When Pd on Be's site in wurtzite BeO [P63mc] is calculated with r2SCAN meta-GGA (remark: this charge state isn't settled), the d$_{min}$(Pd–O), q = +2 is 1.94 Å, the displacement of Pd from the lattice site in charge state +2 is 0.22 Å, the d$_{min}$(Pd–O), q = +1 is 1.96 Å, the displacement of Pd from the lattice site in charge state +1 is 0.30 Å, the d$_{min}$(Pd–O), q = 0 is 2.01 Å and the displacement of Pd from the lattice site in charge state 0 is 0.17 Å.